compound  space group  functional  static refractive index n(0)  high-frequency dielectric constant  refractive index n (λ = 589 nm)  long-wavelength Δn  birefringence at 589 nm  Abbe value
AlTa(PO₄)₂(SO₄)  No. 9  r²SCAN shifted to the HSE06 gap  1.67  2.78  1.69  0.033  0.037  41